Calculated properties

| crystal | space group | method | mean plasma energy ħω_p [eV] |
|---|---|---|---|
| La5P4Te | Immm | r²SCAN+rVV10, from the Fermi surface | 2.78 |